First-principles data

Calculations on S on O's site next to interstitial N in monoclinic HfO2 (P21/c) with hybrid DFT (HSE06) (remark: S_O–N_i(+1) can rearrange into a lower defect; S_O–N_i can rearrange into a lower defect; N_i can rearrange into a lower defect; a level of S_O–N_i may be missing) yield a binding energy (energy cost of separating the pair) for EF at midgap of 0.56 eV.